{"formula": "CoNiCu10", "sg": "C2/m", "xc": "optB88-vdW", "remark": "doubtful: it includes the strain energy of another functional's geometry", "energy of mixing ΔE_mix (reference states: NiCu5 and CoCu5, both in space group C2/m) [meV atom⁻¹]": -0.077}
{"formula": "YSc2InN4", "sg": "I-4m2", "xc": "optB88-vdW", "harmonic average of the effective mass of holes over crystal directions [m0]": 0.333}
{"formula": "Rh2Cu3", "sg": "I4/mmm", "case": "at 8 gigapascals", "xc": "r2SCAN meta-GGA", "N(E) within ~0.2 eV of E_F [states/eV per atom]": 0.848, "spin polarization ratio near the Fermi energy [%]": -42.25, "largest on-site spin moment [μB]": 0.716}
{"formula": "GaAlN2", "sg": "R-3m", "case": "at 4 gigapascals", "xc": "r2SCAN meta-GGA", "change in cell volume [%]": -1.481}